With r²SCAN, we obtain for CsCu3Sc2S5 [Cmcm, no. 63] a mean electron mass of 1.50 m_e.
With r²SCAN, we obtain for Y2Rh4IrB4 [Fmmm, no. 69] an elastic constant (C44) of 77.2 GPa, an elastic constant (C55) of 94.9 GPa and an elastic constant (C66) of 102 GPa.
With r²SCAN, we obtain for Y2Pd8As [P4/mmm, no. 123] a mean Bader charge (Y) of 1.74 e, a mean Bader charge (Pd) of -0.45 e and a mean Bader charge (As) of 0.15 e.
Calculations on C12H8Br2N2O2Os [Pc, no. 7] with r2SCAN+rVV10 yield an energy above hull of 210 meV/atom, a cohesive energy of 5.32 eV/atom, a density of 2.71 g/cm³ and a formation energy with spin-orbit coupling of -0.208 eV/atom.
With r²SCAN, we obtain for Ce3Si6N11 [P4bm] a gap slope with pressure of -16.6 meV/GPa, a computed gap slope with log volume of 2.64 eV, a computed least direct gap slope with log volume of 2.64 eV, a log moment slope with log volume of 0.12 and a hydrostatic bulk modulus of 160 GPa.
Calculations on FeTi6S12 [C2/m, no. 12] with r²SCAN yield a mean Bader basin volume (Fe) of 10.4 Å³, a mean Bader basin volume (Ti) of 8.8 Å³ and a mean Bader basin volume (S) of 24.1 Å³.
With r2SCAN + SOC, we obtain for CaTi2IrO8 [Cmmm] a magnetic anisotropy constant of 8.44 MJ/m³ and a magnetic anisotropy energy of 7.2 meV per magnetic atom.
Calculations on Al2CrS4 [P-1] with r²SCAN yield a nearest neighbours (Al–S) of 2.36 Å and a nearest neighbours (Cr–S) of 2.44 Å.
With r²SCAN, we obtain for stannite copper manganese tin sulfide [I-42m, no. 121] a mean Bader basin volume (Cu) of 13.9 Å³, a mean Bader basin volume (Mn) of 14.0 Å³, a mean Bader basin volume (Sn) of 18.6 Å³ and a mean Bader basin volume (S) of 25.5 Å³.
Calculations on LiSiF5 [C2/c, no. 15] with r2SCAN shifted to the HSE06 gap yield an onset of direct absorption at 1 per μm of 10.70 eV, a computed onset above band gap of 0.70 eV, an onset of direct absorption at 10 per μm of 11.25 eV, a direct absorption at 589 nm of 0.00 per μm and an efficiency of an ideal solar cell 0.5 μm thick by direct absorption of 0.0 %.
Calculations on SrPt4Ge2 [P42/mnm, no. 136] with r²SCAN yield a mean Bader charge (Sr) of 1.41 e, a mean Bader charge (Pt) of -0.58 e and a mean Bader charge (Ge) of 0.46 e.
Calculations on K2UCl5 [Pnma, no. 62] with r2SCAN+U yield a sizes of spin moments (with spin-orbit coupling, U) of 2.62 μB and a net spin moment (with spin-orbit coupling) of 2.90 μB per formula unit.
Calculations on C11H20N2O [P21, no. 4] with r2SCAN + SOC yield a valence spin splitting of 0.00 meV and a conduction spin splitting of 0.00 meV.
Calculations on LaZn2GaGe [P4/nmm, no. 129] with r²SCAN yield an energy of formation of -0.58 eV/atom.
With r2SCAN+rVV10, we obtain for Li2PbPuBr8 [P-1, no. 2] a site moments (Pu) of 4.04 μB.
Calculations on La4SiPSe2 [P2/m, no. 10] with r2SCAN+rVV10 yield a reflectance (450 nm) of 31 %, a reflectance (550 nm) of 26 %, a reflectance (633 nm) of 26 % and a reflectance (650 nm) of 27 %.